DFT results

When the reaction RuO4 → RuO3* + O* at a full inhibitor layer of butanoic acid (bound by nPrCOOH → C4H7O2* + ½ H2; 6.3 per nm²), less one molecule per cell, on bare Ru(0001) (1.57 nm² cell, gas at 10 Pa) is calculated with transition-state theory on rev-vdW-DF2//r²SCAN+rVV10 (remark: not checked against measurements; from a constrained structure, not a true saddle; the adsorbed precursor is ionized, so this holds only at about one per cell; the inhibitors move aside, over an unknown barrier; the rate leaves out the wait in a deeper state, so may be far too fast; the top may be a constrained point on the way into the layer; with estimated vibrations), the Arrhenius activation energy of the reaction from the adsorbed state at 250 °C is 0.87 eV and the log10 of the surface reaction rate constant relative to the adsorbed state, k in s⁻¹, T = 250 °C is 3.7.

When the reaction [C5H7O2]* + Ru(cymene)(chd) → [C5H7O2]Ru(cymene)* + chd (Ru(cymene)(chd) = (1,3-cyclohexadiene)(p-cymene)ruthenium) at a full inhibitor layer of acetylacetone (enol) (bound by Hacac → C5H7O2* + ½ H2; 3.4 per nm²), less one molecule per cell, on bare TiN(100) surface (1.78 nm² surface unit cell, gas-phase pressure of 10 Pa) is calculated with transition-state theory on optB88-vdW//r²SCAN+rVV10 (remark: not checked against measurements; a higher saddle may lie on the way; from a constrained structure, not a true saddle; its electronic state is in doubt; with estimated vibrations), the Arrhenius activation energy of the reaction from the adsorbed state at 250 °C is 2.73 eV and the log10 of the surface reaction rate constant relative to the adsorbed state, k in s⁻¹, T = 250 °C is -13.7.

When the reaction [C3H7O]* + HfCl4 → Cl* + [C3H7O]HfCl3 at a full inhibitor layer of isopropanol (bound by iPrOH + OH* → C3H7O* + H2O; 5.0 per nm²) on amorphous HfO$_{2}$ surface bearing 6.7 OH groups per nm² (1.19 nm² surface unit cell, gas-phase pressure of 10 Pa) is calculated with transition-state theory on r²SCAN+rVV10 (remark: not checked against measurements; from a constrained structure, not a true saddle; one patch of a glass that a learned potential made; other bonds change too; the top may be a constrained point on the way into the layer; with estimated vibrations), the Arrhenius activation energy of the reaction from the adsorbed state at 250 °C is 0.85 eV, the lg(A/s⁻¹) for the forward reaction of the adsorbed reactant, T = 250 °C is 11.6, the log10 of the surface reaction rate constant relative to the adsorbed state, k in s⁻¹, T = 250 °C is 3.4, the base-10 logarithm of the reverse rate coefficient in s⁻¹ at 250 °C is 3.1 and the log10 of the reaction probability per surface collision at 250 °C is -9.8.

We ran transition-state theory on r²SCAN+rVV10 on the reaction Hf(OtBu)4 → C16H35HfO4* + H* (by C-H scission; Hf(OtBu)4 = tetrakis(tert-butoxo)hafnium) at a full inhibitor layer of butanethiol (bound by BuSH → C4H9S* + ½ H2; 6.1 per nm²), less one molecule per cell, on clean W(110) (1.48 nm² surface unit cell, gas-phase pressure of 10 Pa) (remark: not checked against measurements; the reference layer relaxed to a lower form; with estimated vibrations) and found that its Arrhenius activation energy of the reaction from the adsorbed state at 250 °C is 2.55 eV, its lg(A/s⁻¹) for the forward reaction of the adsorbed reactant, T = 250 °C is 9.7, its log10 of the surface reaction rate constant relative to the adsorbed state, k in s⁻¹, T = 250 °C is -14.9, its base-10 logarithm of the reverse rate coefficient in s⁻¹ at 250 °C is 7.3 and its log10 of the reaction probability per surface collision at 250 °C is -27.8.